Calculated properties

Formula & Case & Functional & Remark & Result \\
\hline
methylated amorphous SiO2 (a model of SiOCH), with 2.8 Si-CH3 and 1.4 OH per nm² & reaction O-H* + SiH3Me → O-SiH2Me* + H2 (SiH3Me = methylsilane), 1.45 nm² cell, gas at 10 Pa & transition-state theory on rev-vdW-DF2//r2SCAN+rVV10 & this method missed its lab check on sticking probabilities; one patch of a glass that a learned potential made; the slab may have a lower form & log10 of net reaction events per site per second at 150 °C, disregarding competing reactions -13.6; log10 of net reaction events per site per second at 250 °C, disregarding competing reactions -10.9; log10 of net reaction events per site per second at 350 °C, disregarding competing reactions -9.0; log10 of net reaction events per site per second at 450 °C, disregarding competing reactions -7.7 \\
bare Ru(0001) & reaction CCTBA → C12H9Co2O6* + H* (by C-H scission; CCTBA = dicobalt hexacarbonyl tert-butylacetylene), 1.01 nm² cell, gas at 10 Pa & transition-state theory on r2SCAN+rVV10 & this method missed its lab check on sticking probabilities; the adsorbed molecule has a nearly broken bond & log10 of net reaction events per site per second at 150 °C, disregarding competing reactions 4.1; log10 of net reaction events per site per second at 250 °C, disregarding competing reactions 4.1; log10 of net reaction events per site per second at 350 °C, disregarding competing reactions 4.0; log10 of net reaction events per site per second at 450 °C, disregarding competing reactions 4.0 \\
amorphous Al$_2$O$_3$ surface with an OH density of 7.2 nm⁻² & reaction O-H* + Mo(NtBu)2(NMe2)2 → O-Mo(NtBu)2(NMe2)* + HNMe2 (Mo(NtBu)2(NMe2)2 = bis(tert-butylimido)bis(dimethylamido)molybdenum) at a full inhibitor layer of aniline (bound by aniline + OH* → C6H6N* + H2O; 4.5 per nm²), less one molecule per cell,, in-plane cell area 1.11 nm², pressure of the gas 10 Pa & transition-state theory on ωB97M-V//r2SCAN+rVV10 & not checked against measurements; crowded by its periodic images; from a constrained structure, not a true saddle; one patch of a glass that a learned potential made; the final products' energy is unknown; the slab has a lower form; with estimated vibrations & log10 of net reaction events per site per second at 150 °C, disregarding competing reactions -67.2; log10 of net reaction events per site per second at 250 °C, disregarding competing reactions -55.5; log10 of net reaction events per site per second at 350 °C, disregarding competing reactions -47.5 \\
a-Si$_3$N$_4$ with an areal density of 4.3 per nm² for NH$_2$ and 4.3 per nm² for NH & reaction Mo(PhEt)2 → Mo(PhEt)* + PhEt (Mo(PhEt)2 = bis(ethylbenzene)molybdenum) at a full inhibitor layer of acetylacetone (enol) (bound by Hacac + NH2* → C5H7O2* + NH3; 3.4 per nm²), in-plane cell area 1.16 nm², pressure of the gas 10 Pa & transition-state theory on HSE06-D3(BJ)//r2SCAN+rVV10 & not checked against measurements; from a constrained structure, not a true saddle; its edge-sharing tetrahedra may be unusually reactive; its electronic state is in doubt; one patch of a glass that a learned potential made; the final products' energy is unknown; the slab has a lower form; with estimated vibrations & log10 of net reaction events per site per second at 150 °C, disregarding competing reactions -96.1; log10 of net reaction events per site per second at 250 °C, disregarding competing reactions -78.4; log10 of net reaction events per site per second at 350 °C, disregarding competing reactions -66.4 \\
amorphous HfO$_2$ surface with an OH density of 6.7 nm⁻² & reaction O-H* + Hf(MeCp)2Me2 → O-Hf(MeCp)2Me* + CH4 (Hf(MeCp)2Me2 = dimethylbis(methylcyclopentadienyl)hafnium), in-plane cell area 1.19 nm², pressure of the gas 10 Pa & transition-state theory on rev-vdW-DF2//r2SCAN+rVV10 & this method missed its lab check on sticking probabilities; a higher saddle may lie on the way; an approximate top, which may be no true saddle; crowded by its periodic images; one patch of a glass that a learned potential made & log10 of net reaction events per site per second at 150 °C, disregarding competing reactions -0.1; log10 of net reaction events per site per second at 250 °C, disregarding competing reactions -0.7; log10 of net reaction events per site per second at 350 °C, disregarding competing reactions -1.1; log10 of net reaction events per site per second at 450 °C, disregarding competing reactions -1.3 \\